Crystal, Symmetry, Method, Result
terbium nickel silicide TbNiSi3, No. 65, DFT-r2SCAN, formation energy -0.72 eV/atom
Li2Er8H8S9, No. 160, DFT-r2SCAN, density 6.99 g/cm³; energy above competing phases 16 meV/atom
Cu-exchanged Ga-FER zeolite with 0 Ge, -, our DFT code (PBE-D3), binding of CO 166 kJ/mol; binding of N2 83.7 kJ/mol; binding of CO2 42.7 kJ/mol; largest sphere that passes 3.8 Å
YbGeTe2, No. 227, r2SCAN+rVV10, magnetic moment 0.00 μB/atom
RbSiHSe, No. 12, r2SCAN+rVV10, calculated band gap 1.02 eV
C-doped Al14Ga31In3N48 under −0.95% strain, -, HSE (32% exact exchange), energy over the unstrained binaries 50 meV per cation
sodium yttrium silicide NaYSi, No. 63, r2SCAN+rVV10, magnetic moment 0.08 μB/atom
scandium sulfide ScS2, No. 71, DFT-PBE, density 3.09 g/cm³; energy above competing phases 114 meV/atom; cohesive energy 4.91 eV/atom
sodium lutetium telluride NaLuTe2, No. 164, DFT-HSE06, calculated band gap 1.97 eV
CuAlSiSe4, No. 82, HSE06+D3, magnetic moment 0.00 μB/atom
Br|Ge1Si1|CH3 at −1% strain with 3.3×10¹² electrons per cm², -, "VASP (PBE, rigid bands)", Stark shift of the gap 71 meV; gate voltage 0.249 V; capacitance-equivalent thickness 1.61 nm
lanthanum bismuthide, No. 225, DFT-PBEsol, magnetic moment 0.00 μB/atom